[DFT-r2SCAN] CoRh [Pmma]: average volume per atom = 12.6 A^3/atom
[DFT-r2SCAN] Li5 O4 Pt1 [P-1, triclinic]: average volume per atom = 9.4 A^3/atom
[r2SCAN+U] Fe1 Mg1 Mn1 O4 [P4_122, tetragonal]: average volume per atom = 10.8 A^3/atom
[r2SCAN+rVV10] Ba2 Cu1 Si1 [R3m, rhombohedral]: average volume per atom = 36.1 A^3/atom
[r2SCAN+rVV10] Cl6 Pb1 Rb2 Sn1 [P2_1/c, monoclinic]: average volume per atom = 31.9 A^3/atom
[DFT-r2SCAN] Na1 P2 Pt1 Rb1 [Cmcm, orthorhombic]: average volume per atom = 24.1 A^3/atom
[r2SCAN+U] Cu1 Fe1 O4 Rh1 [C222_1, orthorhombic]: average volume per atom = 10.6 A^3/atom
[DFT-r2SCAN] Ag2 Mg6 Pt1 [P-3m1, trigonal]: average volume per atom = 18.6 A^3/atom
[DFT-r2SCAN] In1 Mg1 Mn1 S4 [Imma, orthorhombic]: average volume per atom = 21.0 A^3/atom
[DFT-r2SCAN] Mn1 Pd4 Pt4 [I4/mmm, tetragonal]: average volume per atom = 15.0 A^3/atom
[r2SCAN+rVV10] As1 Ba4 Br2 Sb1 [P2/m, monoclinic]: average volume per atom = 39.9 A^3/atom
[DFT-r2SCAN] As2 Ca1 Cs3 O8 [C2/m, monoclinic]: average volume per atom = 18.9 A^3/atom
[DFT-r2SCAN] Pd7 Pt5 [Cm, monoclinic]: average volume per atom = 15.1 A^3/atom
[r2SCAN+rVV10] C14H6N4O7 [P2_1, monoclinic]: average volume per atom = 10.6 A^3/atom
[r2SCAN+U] MnIn2OsO8 [Cmmm]: average volume per atom = 11.9 A^3/atom
[DFT-r2SCAN] LiTlNpF6 [P-31c]: average volume per atom = 18.3 A^3/atom